DFT results

Mn2Co4GaSi (R-3m) by MACE-MPA-0 (machine-learned potential) → K_0 186 GPa
rutile TiO2, +3.6% isotropic strain within the (001) plane by GW (G0W0@PBE) → calculated energy band gap 3.26 eV [experimental value: unstrained TiO2 (rutile, P42/mnm): band gap = 3.0 eV]
BaTe3 (P-421m) by HSE06@PBE → calculated energy band gap 1.07 eV
Ba2OS (R-3m), -1% biaxial strain in the (0001) plane by PBEsol → static k value 34.5
Au2CuGe3 (P-3m1), +1.5% isotropic strain within the (0001) plane by PBE → density of states within about 0.4 eV of the Fermi energy 0.369 states/eV per atom, E_strained − E_unstrained 3.288 meV atom⁻¹, average in-plane stress (σ_xx + σ_yy)/2 (tensile > 0) 1.984 GPa
CrMnB8 (C2/m) by LDA → magnetic moment per atom 0.04 μB per atom
ordered Hf0.5Zr0.5NbO4 (P-4m2), -3% isotropic strain within the (001) plane by SevenNet-0 (machine-learned potential) → volume 10.9 Å³/atom
CSiO4 (R-3m) by PBE → calculated density 2.120 g/cm^3, average nearest-neighbor distance 1.432 Å, lattice parameter a 4.864 Å, c-axis length 23.87 Å, average nearest-neighbor distance at the 4-coordinate C site 1.374 Å
ordered LiTa0.5Nb0.5O3 (P4/m) by RPBE (remark: doubtful: it includes the strain energy of another functional's geometry) → formation energy from the elements -2.39 eV per atom
SrPbGe2O6 (P4/mmm), uniaxial [001] strain of +1.5% by PBEsol → lattice parameter a 5.379 Å, c-axis length 3.882 Å, calculated density 7.926 g/cm^3, average nearest-neighbor distance 2.067 Å, shortest Sr–neighbor distance in the first coordination shell 2.689 Å, d_max from Sr to its first coordination shell 2.697 Å
YCl, 2D slab by PBEsol → vacuum work function 4.73 eV
ordered Cd0.2Zn0.8S (R3m), +2.4% (0001) biaxial strain, out-of-plane dimension fixed by PET-OMAD-S (machine-learned potential) → E_strained − E_unstrained 11.40 meV atom⁻¹, average in-plane stress (σ_xx + σ_yy)/2 (tensile > 0) 3.585 GPa
Mg3GaAlO6 (R3m), uniaxial [0001] strain of +1.5%, laterally clamped by r2SCAN → average nearest-neighbor distance 1.945 Å, shortest Al–neighbor distance in the first coordination shell 2.052 Å, d_max from Al to its first coordination shell 2.052 Å
ordered Ta2.5Nb2.5Si3 (I-4), +2.4% isotropic strain within the (001) plane by AM05 → calculated energy band gap 0.00 eV
CuAu-ordered GaSb0.5As0.5, +2.25% isotropic strain within the (100) plane by PET-OMAD-S+D3(BJ) (machine-learned potential) → E_strained − E_unstrained 9.440 meV atom⁻¹, average in-plane stress (σ_xx + σ_yy)/2 (tensile > 0) 2.636 GPa
ordered Mg0.5Cd0.5Te (I-42d) by PBEsol → static k value 9.5